Simulation summary

When AsNb in #109 (+2.4% biaxial strain in the (100) plane, other dimensions held) is calculated with hybrid DFT (HSE06), the elastic strain energy is 24.01 meV atom⁻¹ and the half-trace of the in-plane stress tensor (compression negative) is 8.633 GPa.
When ordered Ga0.25Al0.75As0.5P0.25Sb0.25 in #6 (+0.5% biaxial strain in the (001) plane) is calculated with PET-OMAD-S (machine-learned potential), the elastic strain energy is 0.508 meV atom⁻¹ and the half-trace of the in-plane stress tensor (compression negative) is 0.676 GPa.
We ran MACE-MPA-0 (machine-learned potential) on Cd4SSe2Te3Zn2 in #1 (+1% biaxial strain in the (100) plane) and found that its elastic strain energy is 1.488 meV atom⁻¹ and its half-trace of the in-plane stress tensor (compression negative) is 0.781 GPa.
We ran DFT (PBEsol) on tetragonal BaO4W (+3.6% shear strain between [110] and [001]) and found that its elastic strain energy is 1.791 meV atom⁻¹ and its shear stress σs is 0.963 GPa.
We ran DFT (r2SCAN) on ordered LiCl0.75Br0.25 in #221 (+1.2% biaxial strain in the (001) plane) and found that its elastic strain energy is 0.946 meV atom⁻¹ and its half-trace of the in-plane stress tensor (compression negative) is 0.688 GPa.
We ran DFT (r2SCAN) on Ga2S3 in #44 (-0.5% biaxial strain in the (001) plane) and found that its elastic strain energy is 0.357 meV atom⁻¹ and its half-trace of the in-plane stress tensor (compression negative) is -0.419 GPa.
When Ge in P43212 (+2.25% shear strain between [110] and [001]) is calculated with PET-OMat-S (machine-learned potential), the elastic strain energy is 1.381 meV atom⁻¹ and the shear stress σs is 0.916 GPa.
We ran DFT (r2SCAN) on wurtzite TeZn in #186 (+1.5% uniaxial strain along [11-20]) and found that its elastic strain energy is 1.271 meV atom⁻¹ and its uniaxial normal stress (compression negative) is 0.999 GPa.
When BaF6Si in #225 (+1.5% biaxial strain in the (001) plane) is calculated with vdW-DF-cx, the elastic strain energy is 3.655 meV atom⁻¹ and the half-trace of the in-plane stress tensor (compression negative) is 1.807 GPa.
We ran MACE-MPA-0 (machine-learned potential) on ordered SnSe0.5S1.5 in #166 (+1.2% biaxial strain in the (0001) plane) and found that its elastic strain energy is 1.840 meV atom⁻¹ and its half-trace of the in-plane stress tensor (compression negative) is 0.967 GPa.
We ran SOGGA on kesterite Ag2SnTe4Zn (+2.25% biaxial strain in the (001) plane, other dimensions held) and found that its elastic strain energy is 9.298 meV atom⁻¹ and its half-trace of the in-plane stress tensor (compression negative) is 2.089 GPa.
We ran r2SCAN+D3(BJ) on BiBrSe in #186 (+0.75% biaxial strain in the (0001) plane) and found that its elastic strain energy is 0.728 meV atom⁻¹ and its half-trace of the in-plane stress tensor (compression negative) is 0.486 GPa.
We ran MACE-MPA-0 (machine-learned potential) on Ni3Si3Ti2Zr in #156 (+3% biaxial strain in the (0001) plane) and found that its elastic strain energy is 21.36 meV atom⁻¹ and its half-trace of the in-plane stress tensor (compression negative) is 7.302 GPa.
We ran rigid-ion Morse (force field) on ordered Sn0.5Ge0.5O2 in #119 (+2% biaxial strain in the (001) plane) and found that its elastic strain energy is 9.908 meV atom⁻¹ and its half-trace of the in-plane stress tensor (compression negative) is 6.645 GPa.
We ran DFT (r2SCAN) on ordered GaAs0.25P0.25Sb0.5 in #82 (+1.5% uniaxial strain along [100]) and found that its elastic strain energy is 1.395 meV atom⁻¹ and its uniaxial normal stress (compression negative) is 1.211 GPa.
We ran PET-MAD-S 1.6 (machine-learned potential) on I4LiNa2Tl in #65 (+1% biaxial strain in the (010) plane, other dimensions held) and found that its elastic strain energy is 0.897 meV atom⁻¹ and its half-trace of the in-plane stress tensor (compression negative) is 0.414 GPa.
When CSi in #24 (+1% biaxial strain in the (001) plane) is calculated with non-SCC DFTB (tight binding), the elastic strain energy is 2.451 meV atom⁻¹ and the half-trace of the in-plane stress tensor (compression negative) is 3.235 GPa.
When ordered In0.5Al0.5Sb in #160 (+1.5% biaxial strain in the (0001) plane) is calculated with DFT (PBEsol), the elastic strain energy is 3.977 meV atom⁻¹ and the half-trace of the in-plane stress tensor (compression negative) is 1.439 GPa.
When CaGa3LiRu in #160 (+1.5% biaxial strain in the (0001) plane, other dimensions held) is calculated with DFT (PBEsol) (remark: doubtful: two programs disagree under PBEsol), the elastic strain energy is 4.266 meV atom⁻¹.
When SZn in #186 (+3% biaxial strain in the (0001) plane) is calculated with DFT (r2SCAN), the elastic strain energy is 16.92 meV atom⁻¹ and the half-trace of the in-plane stress tensor (compression negative) is 4.431 GPa.
When Ba2Mn2O8Sr in #166 (-1.5% biaxial strain in the (0001) plane) is calculated with MACE-MPA-0 (machine-learned potential), the elastic strain energy is 2.449 meV atom⁻¹ and the half-trace of the in-plane stress tensor (compression negative) is -1.746 GPa.
We ran r2SCAN+D3(BJ)-ATM on CaSnO3 in R-3 (-3% uniaxial strain along [11-20]) and found that its elastic strain energy is 6.248 meV atom⁻¹ and its uniaxial normal stress (compression negative) is -4.824 GPa.
When open-framework Si (Si24) in Cmcm (+1.6% uniaxial strain along [010]) is calculated with SevenNet-l3i5 (machine-learned potential), the elastic strain energy is 2.120 meV atom⁻¹ and the uniaxial normal stress (compression negative) is 1.937 GPa.
When HfTiGe4 in Amm2 (+1.2% biaxial strain in the (001) plane) is calculated with PET-OMat-S (machine-learned potential), the elastic strain energy is 2.991 meV atom⁻¹ and the half-trace of the in-plane stress tensor (compression negative) is 2.276 GPa.